| Formula | Symmetry | Case | Theory | Remark | Isotropic ⁵³Cr hyperfine coupling a [MHz] | Axial ⁵³Cr hyperfine coupling b (A∥ = a + 2b) [MHz] |
|---|---|---|---|---|---|---|
| monoclinic HfO2 | P2_1/c | Cr incorporated on the Hf sublattice (CrHf), charge +2, spin 1, about C1 symmetry, nucleus: Cr with 6 O at 1.65 to 2.18 Å, part of the defect and with the most spin | DD-PBE0 on HSE06 geometries | transition-metal guests' couplings missed their lab check; a lower, rearranged state exists; the orbital term is left out, and may be large | 15.0 | 13.4 |
| β-Ga2O3 | C2/m | Cr incorporated on the Ga sublattice (CrGa), charge +2, spin 1/2, on the Ga site with 4 O at a mean 1.84 Å, about Cs symmetry, nucleus: Cr with 4 O at 1.67 to 1.71 Å, part of the defect and with the most spin | r2SCAN on HSE06 geometries | transition-metal guests' couplings missed their lab check; the orbital term is left out, and may be large; in a test radical the isotropic part was over 25% off the all-electron value | 11.4 | -19.7 |
| β-Si3N4 | P6_3/m | Cr incorporated on the Si sublattice (CrSi), charge -2, spin 2, about Cs symmetry, nucleus: Cr with 4 N at 1.94 to 2.00 Å, part of the defect and with the most spin | HSE06 | transition-metal guests' couplings missed their lab check; the orbital term is left out, and may be large | 22.9 | 5.19 |
| alpha-Al2O3 | R-3c | Cr on Al's site, charge 0, spin 3/2, about C3 symmetry, nucleus: Cr with 6 O at 1.94 to 1.99 Å, part of the defect and with the most spin | DD-PBE0 on HSE06 geometries | transition-metal guests' couplings missed their lab check; the orbital term is left out, and may be large | 31.0 | -0.31 |